Computed values

| Compound | Space group | System | Method | Remark | Result | experiment |
|---|---|---|---|---|---|---|
| NbFe₂Rh₃ | No. 123 | - | r2SCAN meta-GGA | - | density ρ 10.12 g/cm³; decomposition energy ΔEd (compound minus competing phases) 66 meV atom⁻¹; E_coh 5.67 eV/atom; Fermi-level density of states 0.53 per eV per atom | - |
| VO₂(B) | - | - | r2SCAN+rVV10 | - | magnetic moment per atom 0.33 μ_B/atom | - |
| Ba3Tc2O7 | I4/mmm | - | r2SCAN meta-GGA | - | B0 137 GPa | - |
| ScNb₃Mn₄Be₄ | No. 115 | - | r2SCAN meta-GGA | - | density ρ 6.11 g/cm³; E_coh 4.37 eV/atom; Fermi-level density of states 0.616 per eV per atom | - |
| AlVSeS₃ | No. 11 | - | r2SCAN+rVV10 | the magnetic order is undecided | magnetic moment per atom 0.22 μ_B/atom | - |
| Tl₂MoO₆ | No. 2 | - | r2SCAN meta-GGA | - | average volume per atom 13.2 Å3/atom | - |
| Zr₄Co₂In₄Sn | No. 10 | - | r2SCAN meta-GGA | - | magnetic moment per atom 0.00 μ_B/atom | - |
| stannite Cu₂ZnSiS₄ | No. 121 | - | HSE06 hybrid DFT | - | calculated minimum vertical gap between the valence and conduction bands 2.53 eV; density ρ 3.96 g/cm³; decomposition energy ΔEd (compound minus competing phases) 8 meV atom⁻¹ | Cu2ZnSiS4 (wurtz-stannite, Pmn21): smallest direct gap 3.39 eV (single crystal, E perpendicular to c, extrapolated to 0 K, piezoreflectance); Cu2ZnSiS4 (β, orthorhombic): density 3.981 g/cm³ (180 K, X-ray density) |
| LaYNiS₅ | No. 11 | - | r2SCAN+rVV10 | - | average volume per atom 20.4 Å3/atom | - |
| VSbP | No. 8 | - | r2SCAN+rVV10 | - | density ρ 5.96 g/cm³; decomposition energy ΔEd (compound minus competing phases) 131 meV atom⁻¹; E_coh 4.25 eV/atom; Fermi-level density of states 0.49 per eV per atom | - |
| Ba₄Mn₂TaSbO₁₁F | No. 107 | (211)-oriented surface | r2SCAN meta-GGA | - | surface energy σ 0.98 J m⁻² | - |
| Sc₃B₄C | No. 8 | - | r2SCAN meta-GGA | - | density ρ 3.73 g/cm³; E_coh 6.34 eV/atom; Fermi-level density of states 0.294 per eV per atom | - |
| LiSi₂B | No. 137 | - | r2SCAN meta-GGA | - | B0 109 GPa | - |
| Cs4Ag2Ca2F11 | P4mm | - | HSE06 hybrid DFT | - | ΔHf -2.75 eV/atom | - |
| PrMn2Si2 | I4/mmm | (103) surface | r2SCAN meta-GGA | - | surface energy σ 1.22 J m⁻² | - |
| CrVBO₅ | No. 15 | - | r2SCAN meta-GGA | - | largest atom-resolved magnetic moment 2.27 μB; magnetisation μ0M 0.30 T; magnetic energy difference ΔE = E_other − EFM (lowest-energy other order) 6 meV per magnetic atom | - |
| ScRh₃O₆ | No. 12 | - | r2SCAN meta-GGA | - | magnetic moment per atom 0.00 μ_B/atom | - |
| AgFe4F14 | P-1 | - | r2SCAN+U | not an altermagnet | transport spin polarization for the optimal current direction 0.00 %; maximum altermagnetic splitting ΔE_max 0.00 eV; average altermagnetic (AM) splitting of opposite-spin bands 0.000 eV | - |
| CrB | No. 62 | double counting: fixed, bands: pbesol, kelvin: 600 | PBEsol+DMFT at 600 K with a fixed double counting | - | DMFT magnetic-ion character of the band-edge states (lesser of the two edge values, 0 if there is no gap or a broad band defines it) 0.00 % | - |
| La₂RuN₃ | No. 71 | - | r2SCAN meta-GGA | - | G-modulus 84 GPa; Young's modulus (Y) 214 GPa | - |
| monoclinic Y2O3 | C2/m | - | r2SCANh | - | calculated minimum vertical gap between the valence and conduction bands 5.65 eV; bandgap calculated with spin–orbit coupling (SOC) 5.44 eV; density ρ 5.48 g/cm³; decomposition energy ΔEd (compound minus competing phases) 35 meV atom⁻¹ | density 5.43 g/cm³ (monoclinic); Y2O3 (Ia-3): band gap 5.5 eV, band gap 5.6 eV (approximate value) |
| Hg2Se | R-3m | - | r2SCAN with spin-orbit coupling | - | signed inversion gap at the r2SCAN level (positive if normal, negative if inverted) 0.03 eV | - |
| MgFe2O4 | R-3m | - | r2SCAN meta-GGA | - | largest atom-resolved magnetic moment 3.52 μB; magnetisation μ0M 0.00 T; magnetic energy difference ΔE = E_other − EFM (lowest-energy other order) -266 meV per magnetic atom | MgFe2O4 (spinel, Fd-3m): ordered moment 3.89 μB (for Fe, Fe3+ on tetrahedral A site, 14 mol% Mg on A sites, neutron diffraction), saturation magnetisation 0.14 T (293 K) |
| BaV₂OTe₂ | No. 123 | (001)-oriented surface | r2SCAN+rVV10 | - | surface energy σ 0.57 J m⁻² | - |